First-principles data

Within DFT-r2SCAN, HfZrSiGeO8 in P2 (remark: doubtful) is found to have a hole effective mass (harmonic mean over directions) of 5.085 m_e. Within DFT-PBEsol, Pb substituting for Nb (Pb_Nb) in ordered Ta0.5Nb0.5C in Pmma (site fraction 1/8) is found to have an a of 5.358 angstrom, a unit-cell edge length b of 3.104 angstrom, a unit-cell edge length c of 5.380 angstrom, a mean dopant-site bond length (CN = 6) of 2.341 angstrom and a change in cell volume per atom of 2.122 %. Within SevenNet-l3i5 (machine-learned potential), the (0001) surface of corundum-type In2O3 in R-3c (7.4 Å film) is found to have a surface energy γ of 0.93 J/m². TiNb3 in Fm-3m was studied in DFT-PBE, where its V/N equals 17.8 A^3/atom. Within DFT-PBEsol, a neutral Li vacancy (V_Li) in LiZn in P4/mmm (zinc-rich, 32 atoms/cell) is found to have a defect formation enthalpy ΔH_f of 0.72 eV. Within DFT-PBEsol, a (110) film of CoFe (about 12 Å thick, with Ti for the outermost Fe) is found to have a N(E) within ~0.2 eV of E_F of 0.917 states/eV per atom, a spin polarization P close to the Fermi level of -32.73 % and a largest local magnetic moment (spin contribution) of 2.582 μ_B. Within DFT-PBE, a neutral N vacancy (V_N) (next to 1 Al, 1 Ga and 2 Sc) in Sc2GaAl3N6 in Cm (36-atom supercell, referenced to the pure elements) (remark: doubtful: it includes the strain energy of another functional's geometry) is found to have a defect formation enthalpy ΔH_f of 3.31 eV. Fe substituting for Ga (Fe_Ga) (site 1 of 4) in InGa4AlP6 in P3m1 (site fraction 1/12) was studied in DFT-r2SCAN, where its substitution energy equals 1.53 eV. A sheet of Janus SnSSe in P3m1 (2 layers) was studied in HSE06@PBE (remark: doubtful), where its electron affinity (EA) equals 5.38 eV. Within rev-vdW-DF2, a 2D slab of ordered InCl0.5Br0.5 in Amm2 (2L) (remark: doubtful) is found to have a valence band maximum below the vacuum level of 4.64 eV. Within DFT-PBEsol, a (010)-oriented surface of TaW6 in Fmmm (9.0 Å thick layer) is found to have a surface energy γ of 3.46 J/m². Ba4BiSb in I4mm was studied in DFT-PBEsol, where its N(E) within ~0.4 eV of E_F equals 0.638 states/eV per atom.